Computed values

Formula & Symmetry & System & Functional & Formation energy [eV] \\
\hline
triclinic Rh$_2$Ga$_5$ & P$\bar{1}$ & neutral Ga vacancy (V$_{Ga}$) (12-fold site), supercell of 28 atoms, under rhodium-rich conditions & GGA-PBEsol & 0.57 \\